First-principles data

According to HSEsol, triclinic Bi2TlCl7 in P-1 has a net spin moment of 0.00 μ_B/atom.
At the r2SCAN level, Ni4GeSi in Pmc21 shows a net spin moment of 0.00 μ_B/atom.
At the r2SCAN+rVV10 level, tetragonal LuRbOF2 in P4/mmm shows a net spin moment of 0.00 μ_B/atom.
At the r2SCAN level, Ni6B2P in P-62m shows a net spin moment of 0.00 μ_B/atom.
At the HSE06 level, CsAlO2 in Fd-3m shows a net spin moment of 0.00 μ_B/atom.
At the HSE06+D3 level, CaSnF4 in P4/nmm shows a net spin moment of 0.00 μ_B/atom.
At the PBE level, K2PdBr6 in Fm-3m shows a net spin moment of 0.00 μ_B/atom.
At the r2SCAN level, cubic quadruple perovskite Mn7CaO12 shows a net spin moment of 1.35 μ_B/atom.